Calculated properties

r2SCAN+SOC predicts that CaIrGaSn in No. 36 (remark: doubtful: it includes the strain energy of another functional's geometry) has a formation enthalpy of -0.64 eV/atom. GGA-PBEsol predicts that scheelite-type BaMoO₄ in No. 88 has a formation enthalpy of -2.64 eV/atom. In the lab, BaMoO4 (I41/a) shows a formation enthalpy of -1507.5 kJ/mol (298 K). r2SCAN+rVV10 gives Al2B5N4As3 in Imm2 a formation enthalpy of -0.28 eV/atom. PET-OMat-S (machine-learned potential) predicts that CdSnCl6 in R-3 has a formation enthalpy of -1.13 eV/atom. HSE predicts that SnPb₄CGe₄ in No. 119 (remark: doubtful: it includes the strain energy of another functional's geometry) has a formation enthalpy of 0.57 eV/atom. MACE-MPA-0 (machine-learned potential) gives Sn₅Se₆ in No. 166 (remark: doubtful: it includes the strain energy of another functional's geometry) a formation enthalpy of -0.41 eV/atom. PET-OMat-S+D3(BJ) (machine-learned potential) gives LuAgSe₂ in No. 113 a formation enthalpy of -1.21 eV/atom. rSCAN predicts that In4NP2Sb in P3m1 (P3m1 order with 10% unlike pairs) (remark: doubtful: it includes the strain energy of another functional's geometry) has a formation enthalpy of -0.07 eV/atom. SCAN predicts that TaAlGe in I4mm has a formation enthalpy of -0.13 eV/atom. r²SCAN predicts that Nb₂Co₈NiAl in No. 156 (remark: doubtful: it includes the strain energy of another functional's geometry) has a formation enthalpy of -0.05 eV/atom. WC predicts that PbAl2HfO6 in Amm2 (remark: doubtful: it includes the strain energy of another functional's geometry) has a formation enthalpy of -2.73 eV/atom. PET-OMat-S (machine-learned potential) gives Nb₂Pt₇ in No. 12 a formation enthalpy of -0.34 eV/atom. r²SCAN predicts that Ir2Ni2Ge3Si in Pm has a formation enthalpy of -0.40 eV/atom. r²SCAN predicts that Ba₄Hf₃TiO₁₁ in No. 99 has a formation enthalpy of -3.43 eV/atom. HSE predicts that K₂MnGeF₆ in No. 148 has a formation enthalpy of -2.64 eV/atom. HSE predicts that NaICl₂ in No. 194 has a formation enthalpy of -1.06 eV/atom.